DFT results

Ir$_{5}$AgS$_{8}$ [F$\bar{4}$3m, no. 216] by DFT (r2SCAN) → net spin moment (with spin-orbit coupling) 1.83 μB per formula unit
Mo$_{2}$Ba$_{2}$F$_{11}$ [P3$_{2}$, no. 145] by r2SCAN+U → computed band gap 1.53 eV
NaCaFeF6 [P321] by r2SCAN+U → volume 13.7 Å³ per atom
AlGa$_{4}$In$_{2}$ [Cmmm, no. 65] by DFT (r2SCAN) → reflectance (450 nm) 92 %, reflectance (550 nm) 92 %, reflectance (633 nm) 93 %, reflectance (650 nm) 93 %
Be$_{5}$Rh$_{3}$ [Cmmm, no. 65] by DFT (r2SCAN) → electrons per atom (filled shells, Rh 4d) 8.3, band centre from the Fermi level (filled shells, Rh 4d) -3.29 eV
BiSrBa$_{2}$O$_{6}$ [P$\bar{3}$1c, no. 163] by DFT (r2SCAN) → mean Bader charge (Ba) 1.59 e, mean Bader charge (Sr) 1.63 e, mean Bader charge (Bi) 2.55 e, mean Bader charge (O) -1.23 e
Bi$_{3}$CeTl$_{3}$S$_{8}$ [R$\bar{3}$m, no. 166] by r2SCAN+rVV10 → volume 28.3 Å³ per atom
Fe$_{2}$HgCl$_{8}$ [C2/m, no. 12] by r2SCAN+U+rVV10 → mean Bader charge (Hg) 0.97 e, mean Bader charge (Fe) 1.60 e, mean Bader charge (Cl) -0.52 e